monoclinic Pb6CdZnSe8 (lead cadmium zinc selenide) (P2/m, No. 10) / RPBE / hole mass (harmonic mean over directions): 0.208 m_e
Sb2O3 (Fd-3m), -0.5% biaxial strain in the (001) plane / rev-vdW-DF2 (remark: doubtful) / hole mass (harmonic mean over directions): 2.061 m_e
orthorhombic HfZr3O8 (hafnium zirconium oxide) (Pmm2, No. 25), +2.4% (100) biaxial strain / GGA-PBE / hole mass (harmonic mean over directions): 1.286 m_e
monoclinic Mo4Se3Te5 (Pm, No. 6), -3% (001) biaxial strain / GLLB-SC (remark: doubtful) / hole mass (harmonic mean over directions): 0.707 m_e
CuPt-ordered GaAlAs2 (R3m, No. 160), uniaxial [0001] strain of -1.5% / r²SCAN / hole mass (harmonic mean over directions): 0.208 m_e / energy relative to the unstrained cell: 2.271 meV/atom / uniaxial stress, positive in tension: -2.092 GPa
monoclinic AgH4SbO4 (P2/m, No. 10) / LDA / hole mass (harmonic mean over directions): 1.591 m_e
tetragonal BaCaTi2O6 (barium calcium titanium oxide) (P4mm, No. 99), cell parameters taken from BaSrTi2O6 / PBEsol+U (remark: doubtful) / hole mass (harmonic mean over directions): 1.496 m_e
monoclinic Zn2SnSiO6 (P2_1/c, No. 14) / LAK (remark: doubtful) / hole mass (harmonic mean over directions): 6.643 m_e
tetragonal Pb2ZrTiO6 (lead zirconium titanium oxide) (P4/mmm, No. 123) / LDA / hole mass (harmonic mean over directions): 0.418 m_e
In3Ga3S2Se4 (Cm), -3% uniaxial strain along [100], other dimensions held / rev-vdW-DF2 / hole mass (harmonic mean over directions): 0.138 m_e / energy relative to the unstrained cell: 2.844 meV/atom / uniaxial stress, positive in tension: -1.117 GPa
trigonal ScBN2 (P3m1, No. 156) / GGA-PBEsol / hole mass (harmonic mean over directions): 0.974 m_e
Ge2Si (P3m1) / GGA-PBEsol / hole mass (harmonic mean over directions): 0.102 m_e
monoclinic Cu3In2AlO6 (copper indium aluminum oxide) (C2/m, No. 12) / GGA-PBE (remark: doubtful) / hole mass (harmonic mean over directions): 4.178 m_e
Al2O3 (R-3) / PBE+D3(BJ) / hole mass (harmonic mean over directions): 2.104 m_e
orthorhombic Li3Ag2F5 (lithium silver fluoride) (Immm, No. 71), +1.6% (001) biaxial strain / r²SCAN / hole mass (harmonic mean over directions): 2.552 m_e
Li2ZnO2 (P21/c) / mBJ (remark: doubtful) / hole mass (harmonic mean over directions): 1.944 m_e